{"formula": "unsupported 8-cation-layer Hf₀.₅Zr₀.₅O₂ (1̄01) slab cleaved from the monoclinic P21/c phase", "case": "hafnium and zirconium in alternating planes, 1 × (replacement of 3 O with 2 N) on each side per 35 Å² surface cell", "xc": "r2SCAN+rVV10", "remark": "not checked against measurements", "interlayer spacing between cation layers 1 and 2 (numbered from the surface, averaged over both faces) [angstrom]": 1.609, "interlayer spacing between cation layers 2 and 3 (numbered from the surface, averaged over both faces) [angstrom]": 1.915, "interlayer spacing between cation layers 3 and 4 (numbered from the surface, averaged over both faces) [angstrom]": 2.066, "interlayer spacing between cation layers 4 and 5 (numbered from the surface, averaged over both faces) [angstrom]": 1.965}
{"formula": "Si-terminated fluorite NiSi2(111) under a thin melt-quenched TaN layer", "case": "average over 2 samples of a layer with 44 atoms/nm², first interlayer spacing 0.78 Å as cut, measured to the next (Ni) layer, 151 Å² surface supercell", "xc": "r2SCAN + Boltzmann transport", "remark": "this method missed its lab check on pure metals; a learned potential made the layer", "surface diffuseness 1 − p (0 = fully specular)": 0.792, "one surface's contribution to (ρ − ρ0)d in a thick film [μΩ cm nm]": 24.03}
{"formula": "the gas-phase oxygen transfer MoOF4 + CO → MoF4 + CO2", "xc": "transition-state theory with Eckart tunneling on PW6B95-D3(BJ)//ωB97X-D3(BJ)", "remark": "the same calculation in ωB97M-V missed its lab check on rates; spin-contaminated; part of the path wasn't followed, so the barrier may be higher; needs a change of spin, so may be far slower", "log₁₀ k∞ at 100 °C (singlet PES, k∞ in cm³ molec⁻¹ s⁻¹)": -37.8, "log₁₀ k∞ at 200 °C (singlet PES, k∞ in cm³ molec⁻¹ s⁻¹)": -32.5, "log₁₀ k∞ at 300 °C (singlet PES, k∞ in cm³ molec⁻¹ s⁻¹)": -29.0, "log₁₀ k∞ at 400 °C (singlet PES, k∞ in cm³ molec⁻¹ s⁻¹)": -26.5}
{"formula": "zinc blende GaAs", "case": "palladium substitutional on gallium (Pd_{Ga})", "xc": "r²SCAN", "remark": "this charge state isn't settled", "Bader charge of the Pd atom in charge state -1 [e]": -0.19}
{"formula": "β-Si₃N₄(101̄0) (clean surface)", "case": "etch step CH3Cl(g) → CH3 (on 1 N) + Cl (on 1 Si), with the surface's N-Si parted (CH3Cl breaking its C-Cl bond), 1.32 nm² supercell", "xc": "transition-state theory on RPBE//r2SCAN+rVV10", "remark": "not checked against measurements", "log10 reaction rate (s⁻¹ per free site, from gas, 1 Torr, 600 °C)": 0.5, "base-10 logarithm of the first-order rate constant in s⁻¹ for reaction of the adsorbed reactant at 25 °C": 1.3, "base-10 logarithm of the first-order rate constant in s⁻¹ for reaction of the adsorbed reactant at 250 °C": 5.9, "base-10 logarithm of the first-order rate constant in s⁻¹ for reaction of the adsorbed reactant at 600 °C": 8.4}
{"formula": "monoclinic ZrO₂", "sg": "P2₁/c, no. 14", "case": "chlorine substitutional on oxygen (Cl_{O}), defect charge +1, O site with CN = 3, host d(O–Zr) = 2.05–2.16 Å", "xc": "r²SCAN", "Bader partial charge q on one oxygen atom lying 3.9 Å from the defect center [e]": -1.35, "Bader partial charge q on one oxygen atom lying 4.0 Å from the defect center [e]": -1.35, "Bader partial charge q on one oxygen atom lying 4.3 Å from the defect center [e]": -1.34, "Bader partial charge q on one oxygen atom lying 4.4 Å from the defect center [e]": -1.34, "Bader partial charge q on one oxygen atom lying 4.5 Å from the defect center [e]": -1.34}
{"formula": "bond-breaking step SiCl₂* → SiCl* + Cl* on silicon-precovered rhodium (111), 15.9 Si nm⁻²", "case": "1.01 nm² surface supercell", "xc": "harmonic transition-state theory on r2SCAN+rVV10//rev-vdW-DF2", "remark": "the same calculation in rev-vdW-DF2 missed its lab check on clean surfaces' barriers; the slab's lower magnetic state isn't used", "log10 of the forward rate constant in s⁻¹ at 200 °C": 8.6, "log10 of the forward rate constant in s⁻¹ at 300 °C": 9.3, "log10 of the forward rate constant in s⁻¹ at 400 °C": 9.7, "log10(k_rev/s⁻¹) at 300 °C, per site at unit coverages": 9.6, "log10 γ at 300 °C, γ = reaction probability per gas-surface collision": 0.0}
{"formula": "gas-phase dissociative ionization e⁻ + OiPr → iPr + O⁺ + 2 e⁻", "case": "parent molecule: isopropoxyl radical", "xc": "r2SCAN-D4//ωB97X-D3(BJ)", "remark": "not checked against measurements", "thermodynamic threshold (T = 0 K) [eV]": 17.60}
{"formula": "wz-GaN with a cation-site Lu concentration of 16.7%", "case": "film orientation (0001), +3% biaxial strain, single quasi-random Ga₄₀Lu₈N₄₈ supercell, lowest unconstrained path located for switching 48 formula units", "xc": "HSE06 on r2SCAN+rVV10 geometries", "remark": "not checked against measurements", "transition-state energy for polarization switching, relative to the initial polar state [meV per formula unit]": 76.0}
{"formula": "GaInZnO₄", "sg": "R3m, no. 160", "case": "erbium substitutional on gallium (Er_{Ga}), modeled as ordered, uncharged defect", "xc": "PBEsol", "on-site IFC of Er (softest axis) [eV/Å²]": 18.3, "middle eigenvalue of the on-site force-constant matrix of Er [eV/Å²]": 23.1, "on-site force constant of Er along the stiffest direction [eV/Å²]": 23.1}
{"formula": "gas-phase dissociative electron attachment e⁻ + CuCp → Cu⁻ + Cp", "xc": "r2SCAN-D4//ωB97X-D3(BJ)", "remark": "not checked against measurements", "thermodynamic threshold (T = 0 K) [eV]": 0.97}
{"formula": "B–Nb pair (neutral atoms, isolated)", "case": "lowest-lying state found, unrestricted orbitals", "xc": "scalar-relativistic PBE0", "remark": "unlike r2SCAN's", "net number of unpaired spins at a separation of 0.7 Å": 2, "net number of unpaired spins at a separation of 0.8 Å": 2, "net number of unpaired spins at a separation of 0.9 Å": 2, "net number of unpaired spins at a separation of 1.3 Å": 0.00, "net number of unpaired spins at a separation of 1.4 Å": 0.00, "net number of unpaired spins at a separation of 1.5 Å": 0.00}
{"formula": "bilayer MoS₂ capped with a single layer of WS₂ in an AbA BaB AbA arrangement", "case": "stacking listed bottom to top, anions in uppercase, layers strained to a common in-plane lattice constant", "xc": "HSE06 on r2SCAN+rVV10 geometries", "remark": "not checked against measurements", "computed E_gap [eV]": 1.57}
{"formula": "clean m-HfO₂(1̄11) surface with an adsorbed Sb_2 cluster", "case": "not reacted with the substrate", "xc": "rev-vdW-DF2", "remark": "the same calculation in r2SCAN+rVV10 missed its lab check; the heaped form may be barely stable, or a saddle", "energy of the heaped or upright form less the flat-lying form [eV]": 0.77}
{"formula": "gas-phase dissociative ionization e⁻ + SnH2(thf) → SnH2 + THF⁺ + 2 e⁻", "case": "thf: tetrahydrofuran", "xc": "PBE0-D3(BJ)//ωB97X-D3(BJ)", "remark": "not checked against measurements", "thermodynamic threshold (T = 0 K) [eV]": 9.75}
{"formula": "a-SiO₂ slab with 4.1 surface OH per nm²", "case": "reaction O-H* + Ru(chd)(CO)3 → O-Ru(CO)3(chd·H)* (Ru(chd)(CO)3 = tricarbonyl(1,3-cyclohexadiene)ruthenium) at a full inhibitor layer of trimethoxy(propyl)silane (bound by Si(nPr)(OMe)3 + H* → SiC5H13O2* + CH4O; 2.8 per nm²), 1.45 nm² surface unit cell", "xc": "optB88-vdW//r2SCAN+rVV10", "remark": "not checked against measurements; from a constrained structure, not a true saddle; one patch of a glass that a learned potential made; the slab has a lower form", "transition-state energy relative to the separated reactants [eV]": 5.18, "activation barrier relative to the adsorbed state [eV]": 5.96, "shift of the transition-state energy by the inhibitor, inhibited less uninhibited surface, each at its best site [eV]": 5.52}